First-principles data

Compound & Space group & Case & Functional & Remark & Result \\
\hline
Al5P4As & R-3m & - & r2SCAN meta-GGA & - & electronic density of states near the Fermi level (within about 0.2 eV) 0.259 states/eV per atom \\
Cr2B & I4/mcm & +2% biaxial strain in the (001) plane & DFT (PBEsol) & - & electronic density of states near the Fermi level (within about 0.2 eV) 0.942 states/eV per atom; ΔE vs. the undeformed cell 12.79 meV/atom; direction-averaged in-plane stress σ$_{ip}$ (positive for tension) 10.56 GPa \\
SrCrF$_{6}$ & #225 & - & r2SCAN meta-GGA & doubtful: the run may have ended in a false, metastable or unconverged electronic or spin state & electronic density of states near the Fermi level (within about 0.2 eV) 0.980 states/eV per atom; spin polarization ratio near the Fermi energy 100 % \\
Mg$_{2}$Y$_{3}$Al & #164 & - & HSE06 hybrid DFT & - & electronic density of states near the Fermi level (within about 0.2 eV) 0.621 states/eV per atom \\